α-cristobalite SiO₂(101) surface with 4.9 single silanol groups per nm², band of the antisymmetric Hf-N stretch of N bonded to two C and Hf (mixed with the rock of CH3 bonded to N; bend of OH bonded to Hf and Si; one mode per cell) at the reacting site after the step B-O-H* + Hf(NMe2)4 → B-O-Hf(NMe2)3* + HNMe2 (earlier: BCl3 binds at O-H and loses Cl as HCl, then H2O replaces the grafted group's Cl with OH, releasing HCl (twice)), 1.6 nm² supercell by rev-vdW-DF2 (remark: the product may have lower forms) → mean length of the stretching bonds 2.042 Å
hydroxylated monoclinic HfO2(-111), with 2.3 terminal OH and 2.3 bridging OH per nm², band of the Si-O stretch of O bonded to Hf and Si (one mode per cell) at the reacting site after the step O-H* + SiCl4 → O-SiCl3* + HCl, 1.3 nm² cell by GGA-PBEsol (remark: the product may have lower forms) → mean length of the stretching bonds 1.643 Å